Calculated properties

crystal; symmetry; system; functional; remark; surface energy [J/m²]
pilsenite (Bi4Te3); R-3m; (11-20) surface, 9.0 Å film; PET-OMAD-S+D3(BJ) (machine-learned potential); -; 0.78
CrIr2; Cmcm; (001) surface, 10.6 Å film; HSE12; doubtful: it includes the strain energy of another functional's geometry; 2.94
B1 P1 Se4; No. 82; (100) face, 11.2 Å film; r2SCAN+rVV10; doubtful: it includes the strain energy of another functional's geometry; 0.46
Ir1 La3 Pt2; No. 12; (100) face, 20.6 Å film; HSE; doubtful: it includes the strain energy of another functional's geometry; 1.03
MgPtPd4; Cmmm; (100) surface, 5.9 Å film; GGA-PBEsol; -; 1.89
Ge1 Sc5 Se5; No. 12; (100) face, 5.7 Å film; r2SCAN+SOC; doubtful: it includes the strain energy of another functional's geometry; 1.38
Ti3Mo2Pt; P4/mmm; (110) surface, 6.7 Å film; r²SCAN; -; 2.30
Co1 Fe1 Ni3; No. 107; (110) face, 3.5 Å film; HISS; doubtful: it includes the strain energy of another functional's geometry; 1.22
Ca1 Co1 Ru1 Si2; No. 119; (100) face, 6.0 Å film; HSE; doubtful: it includes the strain energy of another functional's geometry; 2.05
Al4 Co1 Ir1 Rh2; No. 166; (10-10) face, 3.6 Å film; GGA-PBEsol; -; 2.60
Br1 Eu2 P1; No. 166; (11-20) face, 6.3 Å film; r²SCAN; doubtful: it includes the strain energy of another functional's geometry; 0.88
Co1 Ge1 Mg1; No. 129; (100) face, 13.4 Å film; r2SCAN+rVV10; -; 1.71
Ir2InGa; P4/mmm; (110) surface, 12.6 Å film; HSE12s+SOC; doubtful: it includes the strain energy of another functional's geometry; 1.80
zinc oxide; No. 108; (110) face, 13.5 Å film; HSE; -; 1.00
Ru4 Ti5 Zn1; No. 123; (110) face, 8.6 Å film; HISS; doubtful: it includes the strain energy of another functional's geometry; 2.89
UCu2As2; P-3m1; (11-20) surface, 8.0 Å film; PET-OMat-S (machine-learned potential); -; 0.98